Simulation summary

When electron transport in cubic titanium orthosilicate (TiSiO4) (F-43m) is calculated with HSE06 + spin-orbit coupling, the 300 K Seebeck coefficient when doped to 1e+18 carriers per cubic centimeter is -743 uV/K, the 300 K Seebeck coefficient when doped to 1e+19 carriers per cubic centimeter is -545 uV/K, the 300 K Seebeck coefficient when doped to 1e+20 carriers per cubic centimeter is -348 uV/K and the 300 K Seebeck coefficient when doped to 1e+21 carriers per cubic centimeter is -161 uV/K.